{"compound": "SiO2 on Si0.5Ge0.5(001) strained to Si", "system": "Si dangling bond (backed by two Si and one Ge, a model of the Pb1 centre) with added H near the interface, 1.0 Å into the Si0.5Ge0.5 from interface 1", "method": "r2SCAN meta-GGA", "remark": "one site in one model; shallow levels aren't counted; a lower structure may be missing", "stable charge state q for E_F anywhere in the Si0.5Ge0.5 band gap [e]": 0.00}